{"compound": "α-Al2O3 (0001) (hydroxylated, bridging OH: 15.3 nm⁻²)", "system": "N atom (in a molecule with no bond to the surface; bonded to 2 C and Si; accepting an H bond from O) of intact adsorbed SiMe3(NEt2), adsorbed at an areal density of 0.73/nm²", "method": "r²SCAN on r²SCAN+rVV10 geometries", "Bader effective charge of nitrogen in the ground state [e]": -1.51, "Bader charge on N in the core-hole state, including the charge of the hole [e]": -1.32, "gain in QTAIM electron population of the adsorbate due to the core hole (exaggerates the charge transfer)": 0.07}
{"compound": "wurtzite gallium nitride", "space_group": "P6_3mc, #186", "system": "(B_Ga–Zn_Ga) defect complex, defect charge of -1", "method": "r2SCAN", "N Bader charge (one atom, 1.0 Å from the defect center) [e]": -1.76, "avg. Bader charge (2 N sites, 2.3 Å from defect center) [e]": -1.71, "avg. Bader charge (2 N sites, 2.6 Å from defect center) [e]": -1.61, "Ga Bader charge (one atom, 2.6 Å from the defect center) [e]": 1.60, "avg. Bader charge (3 Ga sites, 2.7 Å from defect center) [e]": 1.60, "N Bader charge (one atom, 3.1 Å from the defect center) [e]": -1.72}
{"compound": "hydroxylated hexagonal La2O3(0001) with a surface OH concentration of 10.0 × 10¹⁴ cm⁻²", "system": "N atom (in C7H12HfNO; bonded to 2 C and Hf, and to La of the surface) of the adsorbed product of the step O-Hf(C5H5)(NMe2)2* + H2O → O-Hf(C5H5)(NMe2)(OH)* + HNMe2 (earlier: HfCp(NMe2)3 binds at O-H and loses NMe2 as HNMe2), adsorbed at an areal density of 0.83/nm²", "method": "r²SCAN on r²SCAN+rVV10 geometries", "remark": "one of several forms of this termination; the surface is metastable, as it has a lower form; the product may have lower forms", "Bader effective charge of nitrogen in the ground state [e]": -1.27}
{"compound": "pristine Ir(111)", "system": "N atom (in C8H20N2Si; bonded to 2 C and Si) of reacted SiH2(NEt2)2 (split into C8H20N2Si (on Ir) and 2 × H (on Ir)), adsorbed at an areal density of 0.63/nm²", "method": "r²SCAN on r²SCAN+rVV10 geometries", "remark": "other products may be lower", "Bader effective charge of nitrogen in the ground state [e]": -1.54, "Bader charge on N in the core-hole state, including the charge of the hole [e]": -1.34, "gain in QTAIM electron population of the adsorbate due to the core hole (exaggerates the charge transfer)": 0.67}
{"compound": "Ge(100)-(2×1):H with H–Ge–Ge–H dimers", "system": "N atom (in C6H18N3Sn; bonded to 2 C and Sn; one of 3 alike) of the adsorbed product of the step Ge-H* + Sn(NMe2)4 → Ge-Sn(NMe2)3* + HNMe2, adsorbed at an areal density of 0.78/nm²", "method": "r²SCAN on r²SCAN+rVV10 geometries", "remark": "the product may have lower forms", "Bader effective charge of nitrogen in the ground state [e]": -1.27, "Bader charge on N in the core-hole state, including the charge of the hole [e]": -1.18, "gain in QTAIM electron population of the adsorbate due to the core hole (exaggerates the charge transfer)": 0.30}
{"compound": "pristine Ta(110)", "system": "N atom (in C6H18N3Ti; bonded to 2 C and Ti, and to Ta of the surface; one of 2 alike) of the adsorbed product of the step Ti(NMe2)4 → Ti(NMe2)3* + NMe2*, adsorbed at an areal density of 0.81/nm²", "method": "r²SCAN on r²SCAN+rVV10 geometries", "remark": "the product may have lower forms", "Bader effective charge of nitrogen in the ground state [e]": -1.30, "Bader charge on N in the core-hole state, including the charge of the hole [e]": -1.23, "gain in QTAIM electron population of the adsorbate due to the core hole (exaggerates the charge transfer)": 0.66}
{"compound": "hydroxylated monoclinic HfO2(001), with 7.6 bridging OH per nm²", "system": "N atom (in C8H24N4Ta; bonded to 2 C and Ta; one of 2 alike) of the adsorbed product of the step O-H* + Ta(NMe2)5 → O-Ta(NMe2)4* + HNMe2, coverage 0.95 per nm²", "method": "r²SCAN on r²SCAN+rVV10 geometries", "remark": "the product may have lower forms", "Bader effective charge of nitrogen in the ground state [e]": -1.24, "Bader charge on N in the core-hole state, including the charge of the hole [e]": -1.18, "gain in QTAIM electron population of the adsorbate due to the core hole (exaggerates the charge transfer)": 0.25, "full span of initial-state N 1s XPS shifts within the set of like atoms (highest − lowest) [eV]": 0.08}
{"compound": "2H-aluminum nitride", "system": "(Ga_Al–N_i) defect complex, defect charge of +3", "method": "r2SCAN", "N Bader charge (one atom, 1.2 Å from the defect center) [e]": -0.15, "N Bader charge (one atom, 1.6 Å from the defect center) [e]": -0.40, "N Bader charge (one atom, 2.0 Å from the defect center) [e]": -2.10, "N Bader charge (one atom, 2.4 Å from the defect center) [e]": -2.13, "N Bader charge (one atom, 2.5 Å from the defect center) [e]": -2.14, "N Bader charge (one atom, 2.8 Å from the defect center) [e]": -2.33}
{"compound": "Si(111)–CH3 (one Si–CH3 bond on each surface Si)", "system": "N atom (in N2O; bonded to N and O) of reacted N2O (turned into CH3N2O (with CH3 from the slab, on Si)), adsorbed at an areal density of 0.87/nm²", "method": "r²SCAN on r²SCAN+rVV10 geometries", "remark": "other products may be lower; less sure, as electrons probably drifted into a level that the hole pulls down", "Bader charge on N in the core-hole state, including the charge of the hole [e]": -0.32, "gain in QTAIM electron population of the adsorbate due to the core hole (exaggerates the charge transfer)": 0.79}
{"compound": "bare β-Si3N4(10-10)", "system": "surface N atom (bonded to 3 Si; 2.1 Å below the adsorbate-free surface's top heavy atom) beside reacted AlMe3 (split into CH3Al (on N) and 2 × CH3 (on Si)), coverage 0.76 per nm²", "method": "r²SCAN on r²SCAN+rVV10 geometries", "remark": "other products may be lower", "Bader effective charge of nitrogen in the ground state [e]": -2.33, "Bader charge on N in the core-hole state, including the charge of the hole [e]": -1.75}
{"compound": "bare (110)-oriented surface of rutile-structured TiO2", "system": "N atom (in C6H14N; bonded to 2 C, and to Ti of the surface) of the adsorbed product of the step SiH3(NiPr2) → SiH3* + NiPr2*, adsorbed at an areal density of 0.87/nm²", "method": "r²SCAN on r²SCAN+rVV10 geometries", "remark": "the product may have lower forms", "Bader effective charge of nitrogen in the ground state [e]": -1.15, "Bader charge on N in the core-hole state, including the charge of the hole [e]": -1.14, "gain in QTAIM electron population of the adsorbate due to the core hole (exaggerates the charge transfer)": 0.45}
{"compound": "bare Ti(0001)", "system": "N atom (in C4H10NSi; bonded to 2 C and Si) of reacted SiMe2(NMe2)2 (split into C4H10NSi (on Ti), 2 × H (on Ti) and C2H6N (on Ti)), coverage 0.84 per nm²", "method": "r²SCAN on r²SCAN+rVV10 geometries", "remark": "other products may be lower; the hole is probably overscreened in this small cell", "Bader charge on N in the core-hole state, including the charge of the hole [e]": -1.33, "gain in QTAIM electron population of the adsorbate due to the core hole (exaggerates the charge transfer)": 0.65}
{"compound": "distorted cubic TaN(100) without adsorbates", "system": "surface N atom (bonded to 5 Ta, and to W of the adsorbate; 0.6 Å below the adsorbate-free surface's top heavy atom) beside intact adsorbed WCl5, adsorbed at an areal density of 0.65/nm²", "method": "r²SCAN on r²SCAN+rVV10 geometries", "remark": "the thin slab distorts; the surface is metastable, as it has a lower form", "Bader effective charge of nitrogen in the ground state [e]": -1.74, "Bader charge on N in the core-hole state, including the charge of the hole [e]": -1.45}
{"compound": "h-boron nitride", "space_group": "P6_3/mmc, #194", "system": "(Al_B–C_N) defect complex, +1 charge state, lattice parameters fixed at experimental values", "method": "r2SCAN", "avg. Bader charge (2 N sites, 1.9 Å from defect center) [e]": -2.17, "avg. Bader charge (2 B sites, 2.2 Å from defect center) [e]": 2.14, "avg. Bader charge (2 B sites, 2.7 Å from defect center) [e]": 2.23, "Bader charge on a single N atom at 2.8 Å from the defect centre, the lower of 2 distinct values there [e]": -2.32, "mean Bader charge on the 2 N atoms in the higher-valued of 2 groups at 2.8 Å from the defect centre [e]": -2.21, "avg. Bader charge (2 B sites, 3.0 Å from defect center) [e]": 2.21}
{"compound": "bare InP (110) substrate", "system": "N atom (in C6H18N3Ti; bonded to 2 C and Ti; one of 2 alike) of the adsorbed product of the step Ti(NMe2)4 → Ti(NMe2)3* + NMe2*, adsorbed at an areal density of 0.68/nm²", "method": "r²SCAN on r²SCAN+rVV10 geometries", "remark": "the product may have lower forms", "Bader effective charge of nitrogen in the ground state [e]": -1.22, "Bader charge on N in the core-hole state, including the charge of the hole [e]": -1.17, "gain in QTAIM electron population of the adsorbate due to the core hole (exaggerates the charge transfer)": 0.31}
{"compound": "Si0.5Ge0.5(100)-(2×1), with one Cl on each dimer atom", "system": "N atom (bonded to 2 C, and to Ge of the surface) of intact adsorbed pyridine, coverage 0.82 per nm²", "method": "r²SCAN on r²SCAN+rVV10 geometries", "remark": "one random arrangement of the alloy; a bond of the surface opens; less sure, as electrons probably drifted into a level that the hole pulls down", "Bader charge on N in the core-hole state, including the charge of the hole [e]": -1.25, "gain in QTAIM electron population of the adsorbate due to the core hole (exaggerates the charge transfer)": 0.36}
{"compound": "(101)-oriented α-cristobalite SiO2 with surface concentrations of 2.4 × 10¹⁴ OSi(CH3)3/cm² and 2.4 × 10¹⁴ OH/cm²", "system": "N atom (in a molecule with no bond to the surface; bonded to H and 2 C) of intact adsorbed imidazole, adsorbed at an areal density of 0.61/nm²", "method": "r²SCAN on r²SCAN+rVV10 geometries", "remark": "one of several forms of this termination", "Bader effective charge of nitrogen in the ground state [e]": -1.35, "Bader charge on N in the core-hole state, including the charge of the hole [e]": -1.27, "gain in QTAIM electron population of the adsorbate due to the core hole (exaggerates the charge transfer)": 0.10}
{"compound": "bare TiN (100) substrate", "system": "surface N atom (bonded to 5 Ti, and to Si of the adsorbate; 0.2 Å above the adsorbate-free surface's top heavy atom) beside reacted SiH3Cl (split into SiH3 (on N and Ti) and Cl (on Ti)), adsorbed at an areal density of 0.86/nm²", "method": "r²SCAN on r²SCAN+rVV10 geometries", "remark": "other products may be lower", "Bader effective charge of nitrogen in the ground state [e]": -2.07, "Bader charge on N in the core-hole state, including the charge of the hole [e]": -1.66}
{"compound": "bare Pt(111)", "system": "N atom (in C6H18N3Si; bonded to 2 C and Si) of reacted SiH(NMe2)3 (split into C6H18N3Si (on Pt) and H (on Pt)), coverage 0.94 per nm²", "method": "r²SCAN on r²SCAN+rVV10 geometries", "remark": "other products may be lower; the hole is probably overscreened in this small cell", "Bader charge on N in the core-hole state, including the charge of the hole [e]": -1.32, "gain in QTAIM electron population of the adsorbate due to the core hole (exaggerates the charge transfer)": 0.65}
{"compound": "α-SnO", "space_group": "P4/nmm", "system": "N on O's site next to interstitial H, charge 0, atom: N with 1 H at 1.03 Å, 3 Sn at 2.18 to 2.19 Å and 2 O at 2.70 Å, part of the defect", "method": "r2SCAN", "ground-state partial charge on nitrogen from Bader analysis [e]": -1.45}
{"compound": "bare Cu(111)", "system": "N atom (in C6H18N3Sn; bonded to 2 C and Sn, and to Cu of the surface) of reacted Sn(NMe2)4 (split into C6H18N3Sn (on Cu) and C2H6N (on Cu)), coverage 0.67 per nm²", "method": "r²SCAN on r²SCAN+rVV10 geometries", "remark": "other products may be lower", "Bader effective charge of nitrogen in the ground state [e]": -1.19, "Bader charge on N in the core-hole state, including the charge of the hole [e]": -1.17, "gain in QTAIM electron population of the adsorbate due to the core hole (exaggerates the charge transfer)": 0.61}